When SiHF$_{3}$_ads → SiHF$_{2}$_ads + F_ads on silicon-terminated TaSi$_{2}$(10$\bar{1}$2) is calculated with rev-vdW-DF2 (remark: a lower path, on which other bonds change too, may exist), the Si-F bond length in the transition state (breaking bond) is 1.74 Å, the rigid-slab imaginary frequency at the first-order saddle point, given as a positive number is 65 cm⁻¹, the net Bader charge of the adsorbate at the transition state is -0.35 e and the ZPVE correction to the forward barrier height is -0.04 eV.

We ran rev-vdW-DF2 on the elementary step SiF$_{2}$CH$_{3}$* + * → SiFCH$_{3}$* + F* on W(110) and found that its Si-F bond length in the transition state (breaking bond) is 2.45 Å, its rigid-slab imaginary frequency at the first-order saddle point, given as a positive number is 142 cm⁻¹, its net Bader charge of the adsorbate at the transition state is -0.78 e and its ZPVE correction to the forward barrier height is -0.03 eV.

We ran rev-vdW-DF2 on the dissociation of adsorbed SiF$_{3}$ into adsorbed SiF$_{2}$ and adsorbed F on the Ru/Si-terminated (110) surface of CsCl-type RuSi and found that its Si-F bond length in the transition state (breaking bond) is 3.03 Å, its rigid-slab imaginary frequency at the first-order saddle point, given as a positive number is 18 cm⁻¹, its net Bader charge of the adsorbate at the transition state is -0.57 e and its ZPVE correction to the forward barrier height is -0.03 eV.

When the surface reaction SiF$_{2}$N(CH$_{3}$)$_{2}$* → SiFN(CH$_{3}$)$_{2}$* + F* on the Si-terminated IrSi(011) surface (axes b < a < c) is calculated with rev-vdW-DF2, the Si-F bond length in the transition state (breaking bond) is 1.99 Å, the rigid-slab imaginary frequency at the first-order saddle point, given as a positive number is 190 cm⁻¹, the net Bader charge of the adsorbate at the transition state is -0.13 e and the ZPVE correction to the forward barrier height is -0.04 eV.

We ran rev-vdW-DF2 on SiF$_{2}$CH$_{3}$(ads) → SiFCH$_{3}$(ads) + F(ads) on Si-terminated C54-phase TiSi$_{2}$(111) and found that its Si-F bond length in the transition state (breaking bond) is 2.23 Å, its rigid-slab imaginary frequency at the first-order saddle point, given as a positive number is 92 cm⁻¹, its net Bader charge of the adsorbate at the transition state is -0.77 e and its ZPVE correction to the forward barrier height is -0.02 eV.

We ran rev-vdW-DF2 on the surface reaction SiF$_{2}$N(CH$_{3}$)$_{2}$* → SiFN(CH$_{3}$)$_{2}$* + F* on the Si-terminated PtSi(011) surface (axes b < a < c) and found that its Si-F bond length in the transition state (breaking bond) is 2.35 Å, its rigid-slab imaginary frequency at the first-order saddle point, given as a positive number is 142 cm⁻¹, its net Bader charge of the adsorbate at the transition state is -0.48 e and its ZPVE correction to the forward barrier height is -0.06 eV.

When cleavage of fluorine from surface-bound SiFCH3, with SiCH3 and F both staying adsorbed, on tetragonal WSi2(112) terminated by silicon is calculated with rev-vdW-DF2 (remark: the surface itself rearranges), the Si-F bond length in the transition state (breaking bond) is 1.84 Å, the rigid-slab imaginary frequency at the first-order saddle point, given as a positive number is 163 cm⁻¹, the net Bader charge of the adsorbate at the transition state is -0.23 e and the ZPVE correction to the forward barrier height is -0.03 eV.

We ran rev-vdW-DF2 on the elementary step SiF$_{2}$(CH$_{3}$)$_{2}$* + * → SiF(CH$_{3}$)$_{2}$* + F* on Ru(0001) (remark: DFT didn't follow the whole path) and found that its Si-F bond length in the transition state (breaking bond) is 2.07 Å, its rigid-slab imaginary frequency at the first-order saddle point, given as a positive number is 147 cm⁻¹, its net Bader charge of the adsorbate at the transition state is -0.43 e and its ZPVE correction to the forward barrier height is -0.05 eV.

When dissociation of adsorbed SiH$_{2}$F$_{2}$ into SiH$_{2}$F* and F* on Si-terminated t-MoSi$_{2}$(112) (tetragonal) is calculated with rev-vdW-DF2, the Si-F bond length in the transition state (breaking bond) is 1.81 Å, the rigid-slab imaginary frequency at the first-order saddle point, given as a positive number is 182 cm⁻¹, the net Bader charge of the adsorbate at the transition state is -0.35 e and the ZPVE correction to the forward barrier height is -0.04 eV.

When SiF$_{2}$I_ads → SiFI_ads + F_ads on silicon-terminated NiSi$_{2}$(111) is calculated with rev-vdW-DF2, the Si-F bond length in the transition state (breaking bond) is 1.81 Å, the rigid-slab imaginary frequency at the first-order saddle point, given as a positive number is 93 cm⁻¹, the net Bader charge of the adsorbate at the transition state is -0.36 e and the ZPVE correction to the forward barrier height is -0.04 eV.

When the reaction SiClF2* → SiClF* + F* on Ni/Si-terminated NiSi(010) (axes b < a < c) is calculated with rev-vdW-DF2, the Si-F bond length in the transition state (breaking bond) is 2.15 Å, the rigid-slab imaginary frequency at the first-order saddle point, given as a positive number is 77 cm⁻¹, the net Bader charge of the adsorbate at the transition state is -0.57 e and the ZPVE correction to the forward barrier height is -0.03 eV.

We ran rev-vdW-DF2 on the elementary step SiF$_{4}$* + * → SiF$_{3}$* + F* on Ir(111) and found that its Si-F bond length in the transition state (breaking bond) is 1.70 Å, its rigid-slab imaginary frequency at the first-order saddle point, given as a positive number is 116 cm⁻¹, its net Bader charge of the adsorbate at the transition state is -0.27 e and its ZPVE correction to the forward barrier height is -0.03 eV.